| Crystal | System | Method | Remark | ε_vert(-2→-3) − EV(Ge) [eV] | Relaxation energy after the vertical transition from charge -2 to -3 [eV] | ε_vert(-3→-2) − EV(Ge) [eV] | Relaxation energy after the vertical transition from charge -3 to -2 [eV] | ΔQ between the relaxed geometries of charge states -2 and -3 [amu^½ Å] |
|---|---|---|---|---|---|---|---|---|
| V_Ge near the SiO2/Ge(001) interface | site with 4 bonded Ge neighbours, 7.7 Å into Ge from interface 1 | HSE06 | one site in one model; not converged with the cell's size; this method missed its lab check | 0.76 | 0.10 | 0.61 | 0.05 | 2.1 |